molybdenum manganese arsenide (MoMnAs) [P4/nmm]; GGA-PBEsol (remark: not the ground state); volumetric mass density 8.389 g/cm3; average nearest-neighbor distance ⟨d_NN⟩ 2.511 Å; cell parameter a 3.735 Å; c-axis lattice parameter 6.407 Å; average Mo-site bond length (12 nearest neighbors) 2.695 Å